With LAK on r2SCAN geometries, we obtain for an O atom (bonded to 1 In, 1 Ga and 1 Zn; 3.90 Å from the defect) at interstitial H (charge +1; as a hydroxyl; nearest metals Ga at 2.3 Å, Ga at 2.6 Å, In at 2.8 Å, In at 3.1 Å and In at 3.1 Å) in InGaZnO4 (amorphous, quench rate = 3 K/ps) (remark: such values missed their lab check; a learned potential made the glass) a NQCC C_Q for ¹⁷O of 4.28 MHz.